Computed values

Calculations on triclinic C14H15N3 in P-1 with r2SCAN+rVV10 shifted to the HSE06 gap yield a n (λ = 589 nm, E at 33° to b) of 1.65, a refractive index at 589 nm in a direction 24° from the a axis of 2.02 and a refractive index at 589 nm at 47° to the c axis of 2.23.

Calculations on tetragonal RbNaTl2Br8 in I-4 with r2SCAN+rVV10 shifted to the HSE06 gap yield a no(589 nm) of 2.13 and a refractive index n in the crystallographic c direction at λ = 589 nm of 2.05.

With r2SCAN+rVV10 shifted to the HSE06 gap, we obtain for Cs3MnZr7Cl20 in R-3c a no(589 nm) of 2.27 and a refractive index n in the crystallographic c direction at λ = 589 nm of 2.28.

With r2SCAN shifted to the HSE06 gap, we obtain for rhombohedral Fr2LiGa3F12 in R-3m a no(589 nm) of 1.50 and a refractive index n in the crystallographic c direction at λ = 589 nm of 1.51.

With r2SCAN shifted to the HSE06 gap, we obtain for monoclinic Cs3Pb2(CO3)3I in C2/m a refractive index at 589 nm for light polarized almost perpendicular to the bc plane of 1.76, a refractive index along the b axis at 589 nm of 1.80 and a refractive index at 589 nm at 7° to the c axis of 1.85.

With r2SCAN shifted to the HSE06 gap, we obtain for tetragonal Ce4ThN5H4 in I-4 a no(589 nm) of 3.73 and a refractive index n in the crystallographic c direction at λ = 589 nm of 3.76.

Calculations on monoclinic SrAsSe3 in P2_1/c with r2SCAN+rVV10 shifted to the HSE06 gap yield a refractive index at 589 nm in a direction 21° from the a axis of 2.88, a refractive index along the b axis at 589 nm of 2.94 and a refractive index at 589 nm at 56° to the c axis of 3.06.

Calculations on monoclinic Cs2NaMnF6 in C2/m with r2SCAN+U shifted to the HSE06 gap yield a refractive index at 589 nm in a direction 4° from the a axis of 1.50, a 589 nm index of refraction with vibration direction nearly normal to (001) of 1.52 and a refractive index along the b axis at 589 nm of 1.54.

With r2SCAN shifted to the HSE06 gap, we obtain for monoclinic Y2MnO2Se2 in C2/m a refractive index at 589 nm for light polarized almost perpendicular to the bc plane of 2.42, a refractive index along the b axis at 589 nm of 2.65 and a refractive index at 589 nm at 4° to the c axis of 2.68.

Calculations on AcH2I in P-3m1 with r2SCAN+rVV10 shifted to the HSE06 gap yield a no(589 nm) of 2.26 and a refractive index n in the crystallographic c direction at λ = 589 nm of 2.25.

Calculations on Ba2Co2ClF7 in P21/m with r2SCAN+U shifted to the HSE06 gap yield an index of refraction for 589 nm light polarized perpendicular to the bc-plane of 1.60, a refractive index along the b axis at 589 nm of 1.61 and a refractive index n in the crystallographic c direction at λ = 589 nm of 1.64.

Calculations on SrBiBS4 in C2/m with r2SCAN shifted to the HSE06 gap + SOC yield a refractive index at 589 nm in a direction 35° from the a axis of 2.58, a refractive index at 589 nm at 23° to the c axis of 2.94 and a refractive index along the b axis at 589 nm of 3.36.

Calculations on LiAuF4 in C2/c with r2SCAN shifted to the HSE06 gap yield a refractive index along the b axis at 589 nm of 1.58, a 589 nm index of refraction with vibration direction nearly normal to (001) of 1.67 and a refractive index at 589 nm in a direction 10° from the a axis of 1.75.

Calculations on rhombohedral Ca4Th3PuN8 in R-3m with r2SCAN shifted to the HSE06 gap yield a no(589 nm) of 2.99 and a refractive index n in the crystallographic c direction at λ = 589 nm of 2.68.

Calculations on Li2HfTiRh2Ge2 in P-4m2 with r2SCAN shifted to the HSE06 gap yield a no(589 nm) of 5.15 and a refractive index n in the crystallographic c direction at λ = 589 nm of 5.03.

Calculations on triclinic K2RaBr6 in P-1 with r2SCAN+rVV10 shifted to the HSE06 gap yield a refractive index at 589 nm in a direction 35° from the a axis of 1.73, a refractive index at 589 nm at 54° to the c axis of 1.75 and a n (λ = 589 nm, E at 53° to b) of 2.92.